Computed values

BEEF-vdW predicts that hafnium substituting for iridium (HfIr) in IrAl3 (No. 194) (12.5% Hf doping) has an average DOS within approximately ±0.4 eV of the Fermi level of 0.200 states/eV per atom.
r²SCAN predicts that Pt2B (No. 194) has an average DOS within approximately ±0.4 eV of the Fermi level of 0.463 states/eV per atom.
r²SCAN gives Ti2CSi MAX phase an average DOS within approximately ±0.4 eV of the Fermi level of 0.376 states/eV per atom.
r²SCAN predicts that ZrW2Cr2MoN6 (No. 149) has an average DOS within approximately ±0.4 eV of the Fermi level of 0.543 states/eV per atom.
HSE gives Mg2TiIr5B2 (No. 127) (remark: doubtful) an average DOS within approximately ±0.4 eV of the Fermi level of 0.169 states/eV per atom.
GGA-PBEsol predicts that TiNb4Ge3 (No. 140) has an average DOS within approximately ±0.4 eV of the Fermi level of 0.643 states/eV per atom.
mBEEF predicts that Sc2AsSe (No. 194) has an average DOS within approximately ±0.4 eV of the Fermi level of 0.428 states/eV per atom.
HSE gives germanium substituting for gallium (GeGa) in MgIr4Zn2Ga (No. 123) (1-in-4 replacement) an average DOS within approximately ±0.4 eV of the Fermi level of 0.257 states/eV per atom.